{"formula": "Al2BaSn3", "sg": "P6/mmm", "case": "on the lattice of BaGa2Sn3", "xc": "HSE06", "calculated band gap [eV]": 0.00}
{"formula": "Ba2ZrGeO6", "sg": "Fm-3m", "case": "on the lattice of Ba2ZrSnO6", "xc": "DD-PBE0", "calculated band gap [eV]": 5.02}